Simulation summary

PBEsol predicts that tetragonal Sn2HfTiO6 (space group P4/mmm) has a volume per atom of 12.9 A^3/atom.
GLLB-SC gives hexagonal Na2SrSnO4 (space group P-6m2) a hole eff. mass (directional harmonic avg.) of 2.908 m₀.